Computed values

Q: What does PBEsol at r2SCAN's lattice give for a sulfur atom occupying a carbon lattice site paired with a gallium atom occupying a silicon lattice site in 4H-SiC (4H polytype, charge state +1, point group Cs)?
A: The average S–Si bond length over 3 bonds to the defect S is 2.159 angstrom.